Simulation summary

Ta in place of one Si atom 0.6 Å below the Si-terminated hexagonal MoSi2(10-11) surface
functional: rev-vdW-DF2
remark: this method missed its lab check on pure metals
energy to replace one silicon atom with tantalum using the elemental solids as reservoirs: 1.08 eV
segregation energy relative to the equivalent site 4.5 Å below the surface (negative if this site is favored): -0.61 eV

Si-terminated C54-TiSi2(111) surface with one Si atom at 4.4 Å depth replaced by Rh, crystal axes a, b, c in order of increasing length
functional: r²SCAN+rVV10 on rescaled rev-vdW-DF2 geometries
remark: the same calculation in rev-vdW-DF2 missed its lab check on pure metals; the clean surface is partly reconstructed
energy to replace one silicon atom with rhodium using the elemental solids as reservoirs: 0.48 eV

one In dopant at a first-layer Mo lattice site of the Mo(110) slab
functional: r²SCAN+rVV10 on rescaled rev-vdW-DF2 geometries
remark: the same calculation in rev-vdW-DF2 missed its lab check on pure metals
E_form(In_Mo) with respect to InH3(g) − 3/2 H2(g) and solid Mo: -3.36 eV
segregation energy relative to the equivalent site 4.4 Å below the surface (negative if this site is favored): -2.16 eV

Ru(0001) slab with a single Ni-for-Ru substitution at 2.1 Å depth
functional: BEEF-vdW on rescaled rev-vdW-DF2 geometries
remark: the same calculation in rev-vdW-DF2 missed its lab check on pure metals
formation energy of substitutional Ni with respect to elemental solid Ru and ferromagnetic bulk Ni: 0.45 eV
segregation energy relative to the equivalent site 4.2 Å below the surface (negative if this site is favored): 0.13 eV

single Sb-for-Si substitution 4.9 Å under the mixed Ni–Si termination of NiSi(111), crystal axes b, a, c in order of increasing length
functional: RPBE on rescaled rev-vdW-DF2 geometries
remark: the same calculation in rev-vdW-DF2 missed its lab check on pure metals
E_form(Sb_Si) with respect to SbH3(g) − 3/2 H2(g) and solid Si: 0.43 eV

W-doped stepped Rh(211) (one dopant atom on the Rh site 4.5 Å below the surface)
functional: BEEF-vdW on rescaled rev-vdW-DF2 geometries
remark: the same calculation in rev-vdW-DF2 missed its lab check on pure metals
energy to replace one rhodium atom with tungsten using the elemental solids as reservoirs: -0.86 eV